Relaxed structures from a DFT study of the gas-phase protolysis AlCl2F + HF → AlClF2 + HCl

They can include metastable forms and fragments. Learned potentials proposed many of the starting structures.

The products' complex (1 Al, 2 Cl, 2 F and 1 H atoms, singlet), relaxed in ωB97X-D3(BJ):
6
pbc="F F F"
Al -0.256 -0.684 0.057
Cl -0.011 -1.229 2.05
Cl -0.01 1.779 0.137
F -1.759 -0.767 -0.609
F 1.05 -0.789 -0.958
H 0.986 1.69 -0.677

The reactants' complex (1 Al, 2 Cl, 2 F and 1 H atoms, singlet), relaxed in ωB97X-D3(BJ):
6
pbc="F F F"
Al -0.423 0.033 0.395
Cl -0.029 -1.358 1.888
Cl -0.721 2.032 0.878
F -1.099 -0.531 -1.022
F 1.295 0.072 -0.653
H 0.977 -0.248 -1.485
